DFT results

When Nb12SnSb3 in Pmmm is calculated with r2SCAN, the shear modulus G is 76.1 GPa, the Young modulus is 200 GPa, the Poisson ratio is 0.31, the ρ_calc is 8.98 g/cc, the incompressibility K is 179 GPa and the universal elastic anisotropy index is 0.27.